Calculated properties

crystal & symmetry & system & theory & remark & result \\
\hline
Si self-diffusion along the Σ9 (114)[1-10] symmetric tilt grain boundary in diamond-cubic Si & - & charge 0 & DFT-PBEsol & not checked against measurements; a filled level lies in the conduction band, so the defect's own charge may not be the cell's & Em of the Si self-interstitial along [22-1] 0.83 eV \\
clean NiAl(110) slab & - & C atom (in a molecule with no bond to the surface; bonded to 3 H and Pt; one of 3 alike) of intact adsorbed Pt(MeCp)Me3, coverage 1.08 per nm² & RPBE ΔSCF on r2SCAN+rVV10 geometries & not checked against measurements; the hole is probably overscreened in this small cell; a charge-transfer final state, so the main line may lie higher & C 1s BE shift (adsorbate-free surface WF added, ref. C bonded to 3 H and Pt in MeCpPtMe3 gas) -0.52 eV \\
InP (indium phosphide) & F-43m & Sb substituting for P at the In core of a 90° Shockley partial, Burgers vector 1/6⟨112⟩, line along ⟨110⟩, glide plane (111), core structure: glide set, with the double-period reconstruction, one defect per 16.7 Å of line & DFT (r2SCAN) & this method missed its lab check in Si; the core shifts or is rebuilt, so it depends on the defects' spacing & defect–dislocation binding energy for q = 0, positive for attraction 0.55 eV \\
monoclinic HfO2 & - & defect pair of a sulfur atom occupying an oxygen lattice site and a zirconium atom occupying a hafnium lattice site (S_{O}–Zr_{Hf}), charge +1, spin 1/2, on the O site with 3 Hf at a mean 2.08 Å, about C1 symmetry, nucleus: Zr with 6 O at 2.04 to 2.23 Å and 1 S at 2.89 Å, part of the defect, 2.89 Å from the atom with the most spin & hybrid DFT (HSE06) & this charge is never the stable one & e²qQ/h (⁹¹Zr) -50.9 MHz; quadrupole asymmetry parameter 0.70; local spin population from Voronoi analysis 0.024 electrons; PAW-sphere s spin population of the atom 0.001 electrons; p-orbital spin population in the atom's PAW sphere 0.001 electrons; atomic d spin population ρd (PAW sphere) 0.008 electrons \\
HfZrO4 & Pc & La on Zr's site next to a vacancy of O, polar orthorhombic phase, Hf and Zr in alternate (001) planes, charge 0, spin 1/2, on the O site with 1 Hf and 2 Zr at a mean 2.11 Å, about C1 symmetry, nucleus: Hf with 7 O at 2.03 to 2.26 Å, 3.51 Å from the atom with the most spin & r2SCAN on HSE06 geometries & - & local spin population from Voronoi analysis 0.007 electrons \\
wurtzite ZnO & - & rhenium atom occupying a zinc lattice site (Re_{Zn}), net spin 1 μB at charge +4 and 2 μB at charge +3 & DFT (r2SCAN) & an unsure charge correction; one charge would lose its carrier to a band; such energies were too low in their lab check & vertical emission energy for radiative capture of an electron by the defect in charge state +4 0.97 eV; Franck-Condon photoionization energy for hole release from charge +4 0.29 eV \\
SiHF2 on Si/Ti-terminated Ti5Si3(0001) & - & - & rev-vdW-DF2 & the program warned about an electronic state & shortest Si-Ti distance (adsorbate Si, surface Ti) 2.50 Å; shortest H-Ti distance (adsorbate H, surface Ti) 1.99 Å; shortest F-Ti distance (adsorbate F, surface Ti) 2.25 Å; longest intra-adsorbate F-Si bond length 1.69 Å; d_Si–H of the adsorbed species 1.58 Å \\
Hf0.5Zr0.5O2:N,F in the polar Pca21 orthorhombic phase, 3.12% N and 3.12% F anion-site substitution & - & stress-free, one quasi-random Hf16Zr16O60N2F2 cell, single domain, axis 1 the long one and 3 along the polarization as counted from fluorite & hybrid DFT (HSE06) & not checked against measurements & C44 92 GPa; C55 85 GPa; C66 124 GPa \\
oxidation of the In–P bond in the InP cluster model In(OH)2(H2O)-PH2 by Br2 in aqueous solution & - & 3 further explicit waters, etchant at 1 mol/L, multistep oxidation & LC-ωPBE-D3(BJ)/SMD//B3LYP-D4 & this method missed its lab check; no saddle was found, so a constrained structure stands in for it; in ωB97M-V/SMD it lies below a neighboring minimum, so is no barrier from that side; includes the metal's uptake of water; the metal may hold too few waters & ΔG of TS2 vs. separated reactants (P–Br formation, 25 °C) -177.0 kJ/mol \\
As dangling bond (backed by one As, one Ga and one In) with added OH near the interface of Al2O3 on As-terminated In0.5Ga0.5As(001) & - & 1.3 Å into the In0.5Ga0.5As from interface 2, the lower As-terminated (001) face of In0.5Ga0.5As against Al2O3 & hybrid DFT (HSE06) & one site in one model; the passivant doesn't stay bonded at the defect; the defect moves or rebonds away from this site; its depth differs with its charge & M_tot (spin) for charge state -1 1 μB; max. Hirshfeld spin per atom (As, q = -1) 0.45 μB \\
rutile GeO2 & P42/mnm & vacancy of Ge, net spin 1 μB at charge -3 and 0 μB at charge -4 & DFT (r2SCAN) & this method missed its lab check & (4-/3-) CTL above the VBM 1.29 eV; (4-/3-) CTL below the CBM 1.22 eV \\
diffusion of the pair of substitutional Al and a vacancy on Si sites along the (110) twin boundary in MnP-type NiSi & - & - & DFT (r2SCAN) & not checked against measurements & ΔEm ([001]) 1.76 eV; ΔEm ([1-10]) 1.76 eV; minimum migration barrier over directions, relative to the bulk value 0.31 eV; migration barrier in the easiest direction minus the bulk's, plus the segregation energy -0.62 eV \\
amorphous Al2O3/bixbyite In2O3(001) heterostructure containing a near-interface N_O center with extra H & - & 2.5 Å into the bixbyite In2O3 from interface 1 & DFT (r2SCAN) & one site in one model; shallow levels aren't counted; the passivant doesn't stay bonded at the defect; includes a wider rearrangement of the stack; a more oxidized form may be more stable; its depth differs with its charge & ground-state defect charge q for εF at the valence-band maximum of In2O3 (bixbyite) 6 e \\
COOH adsorbed on Ir(211) precovered with 1.6 hfac per nm² & - & 1.82 nm² cell, hfac: hexafluoroacetylacetonate & rev-vdW-DF2 & - & net Bader charge of the adsorbate -0.22 e; ΔΦ_ads -0.01 eV; harmonic ν_max of the adsorbate 3547 cm⁻¹ \\
the aqueous cleavage of the Si-O bond of Si(OSiH3)F2-OSiH3 (a cluster model of SiO2) by water & - & 2 further explicit waters, in pure water, associative path & ωB97M-V/C-PCM//B3LYP-D4 & this method missed its lab check; the change with temperature is unreliable & log10 of the per-bond transition state theory rate in s⁻¹ at 80 °C in pure H2O 1.7; log10 of the per-bond transition state theory rate in s⁻¹ at 160 °C in pure H2O 1.9 \\
ZnO in the flat-layer P6_3/mmc-type hexagonal structure (planarity imposed), 25% of cation sites occupied by Ca & - & clamped to the wurtzite phase's (0001) plane at +1% biaxial strain, one quasi-random Zn36Ca12O48 cell & r2SCAN+rVV10 & not checked against measurements & ΔE vs. wurtzite film 121.8 meV per formula unit \\
(10-10) surface of β-Si3N4 with NH2 and NH coverages of 4.5 and 4.5 nm⁻² & - & W atom (bonded to 6 F, and to N of the surface) of intact adsorbed WF6, coverage 0.76 per nm² & r2SCAN+rVV10 & a bond of the surface opens & shortest W–F bond 1.88 Å; largest bonded W–F distance 1.98 Å; distance from adsorbate W to the bonded surface N atom 1.99 Å; height h above the top non-H atom of the adsorbate-free slab 1.4 Å \\
α-cristobalite SiO2(101) with 4.9 single silanols per nm² & - & reaction O-Cr(acac)2* + H2O → O-Cr(OH)(acac)* + Hacac (co-reactant's ligand exchange; following O-H* + Cr(acac)3 → O-Cr(acac)2* + Hacac; the grafted Cr is bonded to one O and one OH of the surface), 1.63 nm² cell & ωB97M-V//r2SCAN+rVV10 & r2SCAN+rVV10 missed its lab check on barriers; a lower path may exist; the saddle may be that of another motion & activation barrier relative to the adsorbed state 1.12 eV; transition-state energy relative to the separated reactants 0.32 eV; activation energy of the reverse reaction starting from the adsorbed products 0.02 eV \\
Ga3AlP4 & P-43m & Ag on Ga's site, an ordered alloy, with the pure elements as reservoirs & r2SCAN with HSE06 band edges & not checked against measurements & midgap formation energy 2.56 eV; thermodynamically stable charge state at EF = E_VBM + Eg/2 -1 e \\
amorphous In-Ga mixed oxide with a molar In-to-Ga ratio of 1:1 & - & O atom (bonded to 1 In and 2 Ga at 1.88 to 2.17 Å), defect-free, quenched sample 6 & DFT (r2SCAN) & such values missed their lab check; a learned potential made the glass & NQCC C_Q for ¹⁷O 3.07 MHz; η (EFG) 0.76 \\
2H-WSe2 (P63/mmc) with 12.5% of the W atoms replaced by V (2.0×10²¹ cm⁻³) & - & bulk layered crystal, periodic array of neutral dopants, at the undoped r2SCAN+rVV10 lattice, no spin-orbit coupling & r2SCAN on r2SCAN+rVV10 geometries & the same calculation in HSE06 missed its lab check & calculated change in the gap between the host-like VBM and CBM on doping -0.127 eV \\
wurtzite GaN & - & defect pair of a calcium atom occupying a gallium lattice site and a scandium atom occupying a gallium lattice site (Ca_{Ga}–Sc_{Ga}), charge +1, spin 1, about Cs symmetry, nucleus: Ca with 5 N at 2.20 to 2.92 Å, part of the defect, 2.25 Å from the atom with the most spin & hybrid DFT (HSE06) & the isotropic part lacks core polarization & ⁴³Ca hyperfine tensor eigenvalue of smallest absolute value -12.8 MHz; intermediate-magnitude principal value of the ⁴³Ca hyperfine tensor -18.9 MHz; largest-magnitude principal value of the ⁴³Ca hyperfine tensor -25.0 MHz \\
zircon-type ZrSiO4 & - & carbon atom occupying a zirconium lattice site (C_{Zr}) & DD-RSH-CAM & - & d_min(C–O), q = +4 1.27 Å; displacement of C from the lattice site in charge state +4 1.52 Å; d_min(C–O), q = +3 1.26 Å; displacement of C from the lattice site in charge state +3 1.55 Å; d_min(C–O), q = +1 1.26 Å; displacement of C from the lattice site in charge state +1 1.49 Å \\
amorphous VN & - & - & DFT (r2SCAN) & not checked against measurements; a learned potential made the glass & density 5.51 g/cm³; rough bulk modulus 230 GPa \\